First-principles data

[r²SCAN ΔSCF on r²SCAN+rVV10 geometries] SiO2(101) (α-cristobalite, single SiOH: 4.9 nm⁻²), surface O atom (bonded to Si, and to Si of the adsorbate; 0.1 Å above the adsorbate-free surface's top heavy atom) beside the adsorbed product of the step O-SiH(NMe2)2* → O-SiH(NMeCH2)* + HNMe2 (earlier: SiH(NMe2)3 binds at O-H and loses NMe2 as HNMe2), coverage 0.61 × 10¹⁴ cm⁻² (remark: its lab check passed, but had no case like this; the product may have lower forms): O 1s core ionization energy (relative to the vacuum level of the surface with no adsorbate, calibrated using one experimental peak) = 538.25 eV, oxygen 1s core-electron binding energy shift (ΔCEBE) from the same level in the substrate = 0.28 eV, O 1s initial-state shift vs. the substrate line = 0.27 eV, core-hole screening contribution to the O 1s BE shift relative to the substrate signal = 0.01 eV